calcite-type aluminum orthoborate, temperature: 300 | r2SCAN meta-GGA | lattice thermal conductivity in its best direction at 300 K by the Boltzmann equation in r2SCAN 45.21 W/(m K) | mean lattice thermal conductivity with one isotope of each element at 300 K by the Boltzmann equation in r2SCAN 44.96 W/(m K) | share of the heat-carrying phonons' scattering that is by four-phonon collisions at 300 K by the Boltzmann equation in r2SCAN 3.0 % | free path beyond which half of the heat is carried at 300 K by the Boltzmann equation in r2SCAN 36.4 nm | lattice thermal conductivity along a at 300 K by the Boltzmann equation in r2SCAN 45.21 W/(m K) | lattice thermal conductivity along b at 300 K by the Boltzmann equation in r2SCAN 45.21 W/(m K)
Al19Fe7Ga5 [R-3] | r2SCAN meta-GGA | lattice thermal conductivity in its best direction at 300 K by the Boltzmann equation in r2SCAN 1.08 W/(m K)
Li2CaO2 [P-3m1], temperature: 300, grain: 20 | r2SCAN meta-GGA | lattice thermal conductivity in its best direction at 300 K by the Boltzmann equation in r2SCAN 9.72 W/(m K) | mean lattice thermal conductivity with one isotope of each element at 300 K by the Boltzmann equation in r2SCAN 9.40 W/(m K) | share of the heat-carrying phonons' scattering that is by four-phonon collisions at 300 K by the Boltzmann equation in r2SCAN 7.4 % | free path beyond which half of the heat is carried at 300 K by the Boltzmann equation in r2SCAN 22.7 nm | lattice thermal conductivity along a at 300 K by the Boltzmann equation in r2SCAN 9.72 W/(m K) | lattice thermal conductivity along b at 300 K by the Boltzmann equation in r2SCAN 9.72 W/(m K)
BeGeP2 [Pna2_1] | r2SCAN meta-GGA | lattice thermal conductivity in its best direction at 300 K by the Boltzmann equation in r2SCAN 53.48 W/(m K) | rise in the lattice thermal conductivity in r2SCAN at 300 K with one isotope of each element 18.9 %
alpha-PbO2-type SnO2 [Pbcn], temperature: 300, grain: 20 | r2SCAN meta-GGA | lattice thermal conductivity in its best direction at 300 K by the Boltzmann equation in r2SCAN 31.33 W/(m K) | mean lattice thermal conductivity with one isotope of each element at 300 K by the Boltzmann equation in r2SCAN 29.11 W/(m K) | share of the heat-carrying phonons' scattering that is by four-phonon collisions at 300 K by the Boltzmann equation in r2SCAN 2.4 % | free path beyond which half of the heat is carried at 300 K by the Boltzmann equation in r2SCAN 96.7 nm | lattice thermal conductivity along a at 300 K by the Boltzmann equation in r2SCAN 27.57 W/(m K) | lattice thermal conductivity along b at 300 K by the Boltzmann equation in r2SCAN 25.14 W/(m K); vs observed: SnO2 (rutile, P42/mnm): thermal conductivity 55 W/(m K) (in the basal plane)
As2Be4Se3Si [I-4m2], temperature: 300, grain: 20 | r2SCAN meta-GGA | lattice thermal conductivity in its best direction at 300 K by the Boltzmann equation in r2SCAN 88.01 W/(m K) | mean lattice thermal conductivity with one isotope of each element at 300 K by the Boltzmann equation in r2SCAN 116.97 W/(m K) | share of the heat-carrying phonons' scattering that is by four-phonon collisions at 300 K by the Boltzmann equation in r2SCAN 8.0 % | free path beyond which half of the heat is carried at 300 K by the Boltzmann equation in r2SCAN 141.2 nm | lattice thermal conductivity along a at 300 K by the Boltzmann equation in r2SCAN 88.01 W/(m K) | lattice thermal conductivity along b at 300 K by the Boltzmann equation in r2SCAN 88.01 W/(m K)
stannite CdCu2GeTe4 | r2SCAN+rVV10 | lattice thermal conductivity in its best direction at 300 K by the Boltzmann equation in r2SCAN 5.54 W/(m K)
ordered ZnSb0.5As0.5 [P2_12_12_1], temperature: 300 | r2SCAN+rVV10 | lattice thermal conductivity in its best direction at 300 K by the Boltzmann equation in r2SCAN 2.30 W/(m K) | mean lattice thermal conductivity with one isotope of each element at 300 K by the Boltzmann equation in r2SCAN 2.15 W/(m K) | share of the heat-carrying phonons' scattering that is by four-phonon collisions at 300 K by the Boltzmann equation in r2SCAN 8.0 % | free path beyond which half of the heat is carried at 300 K by the Boltzmann equation in r2SCAN 75.9 nm | lattice thermal conductivity along a at 300 K by the Boltzmann equation in r2SCAN 1.95 W/(m K) | lattice thermal conductivity along b at 300 K by the Boltzmann equation in r2SCAN 2.30 W/(m K)
Al5BeC2N3 [R3m], temperature: 300 | r2SCAN+rVV10 | lattice thermal conductivity in its best direction at 300 K by the Boltzmann equation in r2SCAN 45.19 W/(m K) | mean lattice thermal conductivity with one isotope of each element at 300 K by the Boltzmann equation in r2SCAN 41.27 W/(m K) | share of the heat-carrying phonons' scattering that is by four-phonon collisions at 300 K by the Boltzmann equation in r2SCAN 3.7 % | free path beyond which half of the heat is carried at 300 K by the Boltzmann equation in r2SCAN 86.7 nm | lattice thermal conductivity along a at 300 K by the Boltzmann equation in r2SCAN 45.19 W/(m K) | lattice thermal conductivity along b at 300 K by the Boltzmann equation in r2SCAN 45.19 W/(m K)
magnesium fluoride [Pa-3] | r2SCAN meta-GGA | lattice thermal conductivity in its best direction at 300 K by the Boltzmann equation in r2SCAN 9.76 W/(m K) | rise in the lattice thermal conductivity in r2SCAN at 300 K with one isotope of each element 1.0 %
O2PtZn [P4_2/mmc], temperature: 300 | r2SCAN meta-GGA | lattice thermal conductivity in its best direction at 300 K by the Boltzmann equation in r2SCAN 39.53 W/(m K) | mean lattice thermal conductivity with one isotope of each element at 300 K by the Boltzmann equation in r2SCAN 32.38 W/(m K) | share of the heat-carrying phonons' scattering that is by four-phonon collisions at 300 K by the Boltzmann equation in r2SCAN 9.0 % | free path beyond which half of the heat is carried at 300 K by the Boltzmann equation in r2SCAN 67.2 nm | lattice thermal conductivity along a at 300 K by the Boltzmann equation in r2SCAN 39.53 W/(m K) | lattice thermal conductivity along b at 300 K by the Boltzmann equation in r2SCAN 39.53 W/(m K)
ordered CdSb0.5As0.5 [Pca2_1], temperature: 300 | r2SCAN+rVV10 | lattice thermal conductivity in its best direction at 300 K by the Boltzmann equation in r2SCAN 1.34 W/(m K) | mean lattice thermal conductivity with one isotope of each element at 300 K by the Boltzmann equation in r2SCAN 1.13 W/(m K) | share of the heat-carrying phonons' scattering that is by four-phonon collisions at 300 K by the Boltzmann equation in r2SCAN 15.0 % | free path beyond which half of the heat is carried at 300 K by the Boltzmann equation in r2SCAN 73.9 nm | lattice thermal conductivity along a at 300 K by the Boltzmann equation in r2SCAN 1.34 W/(m K) | lattice thermal conductivity along b at 300 K by the Boltzmann equation in r2SCAN 1.02 W/(m K)
ScSe3Si [P-31m], temperature: 300 | r2SCAN+rVV10 | lattice thermal conductivity in its best direction at 300 K by the Boltzmann equation in r2SCAN 10.78 W/(m K) | mean lattice thermal conductivity with one isotope of each element at 300 K by the Boltzmann equation in r2SCAN 8.00 W/(m K) | share of the heat-carrying phonons' scattering that is by four-phonon collisions at 300 K by the Boltzmann equation in r2SCAN 5.0 % | free path beyond which half of the heat is carried at 300 K by the Boltzmann equation in r2SCAN 78.7 nm | lattice thermal conductivity along a at 300 K by the Boltzmann equation in r2SCAN 10.78 W/(m K) | lattice thermal conductivity along b at 300 K by the Boltzmann equation in r2SCAN 10.78 W/(m K)
CsLaO4Si [P2_12_12_1], temperature: 300 | r2SCAN meta-GGA | lattice thermal conductivity in its best direction at 300 K by the Boltzmann equation in r2SCAN 0.79 W/(m K) | mean lattice thermal conductivity with one isotope of each element at 300 K by the Boltzmann equation in r2SCAN 0.77 W/(m K) | share of the heat-carrying phonons' scattering that is by four-phonon collisions at 300 K by the Boltzmann equation in r2SCAN 14.0 % | free path beyond which half of the heat is carried at 300 K by the Boltzmann equation in r2SCAN 2.9 nm | lattice thermal conductivity along a at 300 K by the Boltzmann equation in r2SCAN 0.79 W/(m K) | lattice thermal conductivity along b at 300 K by the Boltzmann equation in r2SCAN 0.74 W/(m K)
Co3LaO6 [C2/m], temperature: 300 | r2SCAN meta-GGA | lattice thermal conductivity in its best direction at 300 K by the Boltzmann equation in r2SCAN 42.87 W/(m K) | mean lattice thermal conductivity with one isotope of each element at 300 K by the Boltzmann equation in r2SCAN 29.52 W/(m K) | share of the heat-carrying phonons' scattering that is by four-phonon collisions at 300 K by the Boltzmann equation in r2SCAN 3.5 % | free path beyond which half of the heat is carried at 300 K by the Boltzmann equation in r2SCAN 34.0 nm | lattice thermal conductivity along a at 300 K by the Boltzmann equation in r2SCAN 42.87 W/(m K) | lattice thermal conductivity along b at 300 K by the Boltzmann equation in r2SCAN 34.50 W/(m K)
CdCuO6PtTi [P222_1], temperature: 300 | r2SCAN+rVV10 (remark: without scattering by spins) | lattice thermal conductivity in its best direction at 300 K by the Boltzmann equation in r2SCAN 8.24 W/(m K) | mean lattice thermal conductivity with one isotope of each element at 300 K by the Boltzmann equation in r2SCAN 6.19 W/(m K) | lattice thermal conductivity along a at 300 K by the Boltzmann equation in r2SCAN 8.24 W/(m K) | lattice thermal conductivity along b at 300 K by the Boltzmann equation in r2SCAN 4.04 W/(m K) | lattice thermal conductivity along c at 300 K by the Boltzmann equation in r2SCAN 6.12 W/(m K)